Task: estimate the r²SCAN molecular dynamics result for a recoiling Ga atom in GaN (space group P63mc) (wurtzite structure, bonded to 4 N, 192-atom cell at 0 K, kicked about 3° off [10-10], 59° from pointing at a bonded neighbour, on a line that passes 0.6 Å from the N atom 3.7 Å ahead, one trajectory after a recoil of 51.4 eV).
Answer: ΔE$_{pot}$ at 57.77 fs (relative to the pristine crystal) 33.16 eV, ΔE$_{pot}$ at 87.71 fs (relative to the pristine crystal) 37.09 eV, ΔE$_{pot}$ at 129.51 fs (relative to the pristine crystal) 38.56 eV, ΔE$_{pot}$ at 195.94 fs (relative to the pristine crystal) 29.29 eV, ΔE$_{pot}$ at 291.35 fs (relative to the pristine crystal) 29.05 eV and ΔE$_{pot}$ at 434.03 fs (relative to the pristine crystal) 26.75 eV